Computed values

AlB₂Rh₅Sc₂ in P4/mbm, #127
functional: r2SCAN
ρ_calc: 8.29 g cm⁻³
energy relative to competing phases: -85 meV per atom
crystal binding energy relative to isolated atoms: 6.14 eV/atom
DOS(E_F): 0.25 per eV per atom

ordered InSb₀.₇₅As₀.₂₅ (331) surface in P4̄3m, #215
functional: r²SCAN+rVV10
surface energy: 0.69 J m⁻²

Nb₃S₆Ti in Cmc2₁, #36
functional: PBEsol
max. atomic moment: 0.39 Bohr magnetons
magnetisation μ_0M: 0.04 T
magnitude of the spin polarisation P at the Fermi energy: 37 %
energy gain of the FM state over the most stable alternative spin configuration: 6 meV per magnetic atom

AgFe2CrOF8 in Pnma
functional: r²SCAN+U
K_0: 62 GPa

AlHMn₄Ti₃ in Pmmm, #47, double counting: fixed, bands: r2scan, kelvin: 600
functional: r²SCAN+DMFT at 600 K with a fixed double counting
smaller of the magnetic-ion shares of the valence and conduction band edge states in DMFT, taken as 0 when no gap exists or a wide band sets it: 0.00 %

BaV2F12 in Fd-3
functional: r²SCAN0
magnetization M: 0.00 μ_B/atom

Ba₈Mn₈O₂₁ (001) surface in C2, #5
functional: r2SCAN
surface energy: 1.08 J m⁻²

Ce₂Se₄Sr (301) surface in I4̄2d, #122
functional: r2SCAN
remark: may be polar
surface energy: 0.68 J m⁻²

Be₂MgTe₅Zn₂ in I4̄2d, #122
functional: r²SCAN+rVV10
ρ_calc: 5.06 g cm⁻³
energy relative to competing phases: 28 meV per atom
crystal binding energy relative to isolated atoms: 3.12 eV/atom

AlAs₂Ti in Pnnm, #58
functional: r²SCAN+rVV10
cell volume per atom: 19.8 Å³ per atom

Ca₂La₆N₉Ni₃Y in C2/m, #12, double counting: fixed, bands: pbesol, kelvin: 600
functional: PBEsol+DMFT at 600 K with a fixed double counting, paramagnetic
energy gap from paramagnetic DMFT: 0.0 eV
DMFT quasiparticle mass enhancement m*/m_b: 2.75
Sommerfeld coefficient γ per formula unit from DMFT: 105.1 mJ/(mol K²)
maximum persistent local magnetic moment along one axis in the paramagnetic state (DMFT): 0.62 Bohr magnetons
largest instantaneous local magnetic moment along one axis from DMFT: 1.11 Bohr magnetons

MnInO₃ (indium manganite) in R3m, #160
functional: HSE06
computed band gap: 2.31 eV